First-principles data

tetragonal palladium gallium rhodium oxide (PdGaRhO₆) (space group P4₂nm) | r2SCAN | me* (DOS): 9.2 m₀ | conduction band effective density of states Nc at 300 K: 7e+20 cm^-3 | gap to the next-higher conduction band in the same spin channel: 0.00 eV | effective mass (holes): 4.2 m₀ | mh* (DOS): 5.6 m₀ | Nv at 300 K: 3.4e+20 cm^-3
orthorhombic Rb₄PoO (space group Cmcm) | r2SCAN+rVV10 | me* (DOS): 0.27 m₀ | conduction band effective density of states Nc at 300 K: 3.6e+18 cm^-3 | energy separation between the two lowest conduction bands: 1.07 eV | effective mass (holes): 9.1 m₀ | mh* (DOS): 6.6 m₀ | Nv at 300 K: 4.3e+20 cm^-3
BaMnO2Br (space group Cmcm) | r2SCAN+U | me* (DOS): 6.3 m₀ | conduction band effective density of states Nc at 300 K: 4e+20 cm^-3 | gap to the next-higher conduction band in the same spin channel: 0.46 eV | effective mass (holes): 5.0 m₀ | mh* (DOS): 7.8 m₀ | Nv at 300 K: 5.5e+20 cm^-3
Na2AuP (space group Cmcm) | r2SCAN | me* (DOS): 0.30 m₀ | conduction band effective density of states Nc at 300 K: 4.1e+18 cm^-3 | energy separation between the two lowest conduction bands: 0.53 eV | effective mass (holes): 0.63 m₀ | mh* (DOS): 0.68 m₀ | Nv at 300 K: 1.4e+19 cm^-3